DFT results

1. ScZrZn2 [P4/mmm], (110) surface, 6.9 Å film: DFT (r2SCAN) surface energy per unit area 1.58 J m-2
2. MgZn3SSe3 (010) [Cm, #8], t_film = 4.0 Å: r2SCAN+D4 conduction band minimum below the vacuum level 2.99 eV
3. LuTaN2O [Fmmm, #69]: hybrid DFT (HSE06) (remark: doubtful) conduction-band effective mass 0.37 mₑ
4. Mg2AuGa2 [C2/m, #12], Mg-site Ag (9-fold site), substitution level 1/12: rev-vdW-DF2 density of states N(E) averaged over approximately E_F ± 0.4 eV 0.296 states/eV per atom
5. V2PdCu [P4/mmm], Zn substituting for Cu, 1 in 8: DFT (PBEsol) density of states N(E) averaged over approximately E_F ± 0.4 eV 1.020 states/eV per atom
6. MoW3Os2Te8 [P1]: PET-OMAD-S (machine-learned potential) modulus of rigidity (Hill average) 25.86 GPa, modulus of elasticity (Hill average) 65.40 GPa, highest phonon frequency at q = 0 for the cell used in the calculation 264.3 cm-1, ΔH_mix relative to Mo2OsTe4 (P-1) and W2OsTe4 (P-1) -0.764 meV atom⁻¹, ν_H 0.264, longitudinal sound velocity v_l (polycrystalline) 2.872 km/s
7. Zr3S3Se2Te [P3m1, #156], Zr-site Ta (next to 6 S), substitution level 1/12: rVV10 density of states N(E) averaged over approximately E_F ± 0.4 eV 0.344 states/eV per atom
8. rhombohedral potassium niobate, Nb-site Mg, with 25% magnesium: OFR2 total spin moment m_s of the cell 3 μ_B, maximum local spin moment 0.669 μ_B
9. WPd6In [P4/mmm, #123], neutral vacant Pd site (next to 2 In, 8 Pd and 2 W), 32-atom supercell, elemental reference states: DFT (PBEsol) E_form 1.99 eV
10. Ti5Pt3 [Cmmm, #65]: DFT (r2SCAN) length of lattice vector a 7.885 Å, b 8.213 Å, c lattice constant 3.896 Å
11. CoRu3GeSi3 [R3, #146]: HISS density of states N(E) averaged over approximately E_F ± 0.4 eV 0.274 states/eV per atom, spin polarization ratio near the Fermi energy 74.94 %, maximum local spin moment 1.564 μ_B
12. Sr2ZnO3 [Immm, #71], O-site N (next to 1 Zn), substitution level 1/15: DFT (PBEsol) (remark: doubtful) calculated maximum gap around the Fermi energy 0.987 eV
13. TiIrAl2 (100) [I-4m2, #119], t_film = 5.8 Å: DFT (r2SCAN) density of states N(E) averaged over approximately E_F ± 0.2 eV 0.632 states/eV per atom
14. Zn5Cd3S8 [Cm, #8]: Stillinger-Weber (force field) cell volume per atom 21.6 Å^3/atom
15. cobalt chromate (CoCrO4) [Cmcm, #63], (110) surface plane, t_film = 4.5 Å: HSE12s (remark: doubtful: this k-mesh is coarse for a metal) conduction band minimum below the vacuum level 5.51 eV
16. ZnSb2 (001) [P21/c, #14], t_film = 4.3 Å: BEEF-vdW (remark: doubtful: it includes the strain energy of another functional's geometry) surface energy per unit area 0.38 J m-2
17. BaMgO2 (100) [P4/nmm, #129], t_film = 11.8 Å: hybrid DFT (HSE06) calculated lowest direct bandgap 4.003 eV
18. ScAuSn (10-10) [P63mc, #186], t_film = 3.9 Å: DFT (r2SCAN) vacuum work function 4.46 eV
19. manganese(II) nitride (Mn3N2), (101)-cut slab, approximately 11 Å thick: DFT (PBEsol) (remark: not the ground state; doubtful) net spin moment 0.67 μB/atom
20. Ba8Mg [I4/mmm, #139]: rev-vdW-DF2 (remark: doubtful: it includes the strain energy of another functional's geometry) formation enthalpy 0.02 eV/atom
21. Cs2Ga2As2O (110) [C2/m, #12], t_film = 7.6 Å: DFT (r2SCAN) surface energy per unit area 0.34 J m-2
22. scandium monochloride (ScCl) [R-3m, #166], isolated sheet, layer count 2: TM density of states N(E) averaged over approximately E_F ± 0.2 eV 1.736 states/eV per atom
23. Ta3W5 (110) [P4/mmm, #123], t_film = 9.0 Å: HISS (remark: doubtful) density of states N(E) averaged over approximately E_F ± 0.2 eV 0.523 states/eV per atom
24. Cu2CdSnS2Se2 [Fmm2], Ga substituting for Sn, 1 in 4: DFT (r2SCAN) length of lattice vector a 7.997 Å, b 8.038 Å, c lattice constant 11.16 Å, average bond length at the dopant site (4 nearest neighbors) 2.366 Å, change in average atomic volume -1.687 %
25. Cd3HgS2Se2 (11-20) [R3m, #160], t_film = 4.2 Å: DFT (PBEsol) surface energy per unit area 0.27 J m-2
26. USeTe [Pnma]: SCAN+rVV10 density of states N(E) averaged over approximately E_F ± 0.4 eV 2.086 states/eV per atom, spin polarization ratio near the Fermi energy 97.13 %, maximum local spin moment 2.244 μ_B
27. MgIn2P2 (10-10) [P63/mmc, #194], t_film = 10.2 Å: DFT-LDA (remark: doubtful: it includes the strain energy of another functional's geometry) surface energy per unit area 1.27 J m-2
28. BaPtAl2 [R3m, #160], neutral vacant Al site (site 1 of 2), 32 atoms per supercell: DFT (PBEsol) density of states N(E) averaged over approximately E_F ± 0.4 eV 0.662 states/eV per atom
29. B5N3PAs [Imm2, #44], neutral P antisite on the As site, 50 atoms per supercell: DFT (r2SCAN) calculated maximum gap around the Fermi energy 0.853 eV, calculated HOMO-LUMO gap 0.853 eV
30. Ca3CoIn3Sn2 [P-62m, #189], neutral Sn antisite on the Ca site, 27 atoms per supercell: HSEsol density of states N(E) averaged over approximately E_F ± 0.4 eV 0.219 states/eV per atom
31. Nb2Mo3Se10 [Cm, #8], isolated sheet, 1 ML: HSE06+D3(BJ) calculated band gap 0.54 eV
32. Cu2Sb2S5, isolated sheet: N12 vacuum work function 5.75 eV